DFT results

Task: estimate the PBE0-1/3 result for antiperovskite Ba3SnO (space group Pm-3m) (+1.2% biaxial strain in the (110) plane).
Answer: energy relative to the unstrained cell 3.049 meV/atom and mean in-plane stress, positive in tension 1.163 GPa